DFT results

We ran r2SCAN+rVV10 on the band of the bend of OH bonded to Si (mixed with the Si-O stretch of OH bonded to Si; motion of the slab's own bonds; 2 modes per cell) at the reacting site before the step O-H* + SiMe3(OMe) → O-SiMe2(OMe)* + CH4 on alpha-cristobalite SiO₂ (101) surface carrying 4.9 × 10¹⁴ single silanols/cm² (1.6 nm² cell) (remark: not checked against measurements) and found that its infrared intensity (per cell, field normal to the surface) is 1.9 km/mol.
We ran PBE0-D3(BJ)/SMD//B3LYP-D4 on the aqueous-phase peracetic acid oxidation of the Ge-Si bond in a Ge(OH)F₂-SiH₃ cluster representing SiGe (3 further explicit waters, etchant at 1 mol/L, multistep oxidation) (remark: this method missed its lab check) and found that its Gibbs energy of the reactant complex relative to the separated reactants (25 °C) is 19.5 kJ/mol, its Gibbs energy of the first intermediate relative to the separated reactants (with the bond broken and nothing in its place, 25 °C) is 2.0 kJ/mol, its Gibbs energy of the second transition state relative to the separated reactants (2 H transfers, 25 °C) is 1.7 kJ/mol, its Gibbs energy of the second intermediate relative to the separated reactants (with the bond broken and nothing in its place, 25 °C) is -14.0 kJ/mol, its Gibbs energy of the third transition state relative to the separated reactants (2 Ge-O bonds form, O-O breaks and H transfer, 25 °C) is 22.5 kJ/mol and its Gibbs energy of the product complex relative to the separated reactants (25 °C) is -406.7 kJ/mol.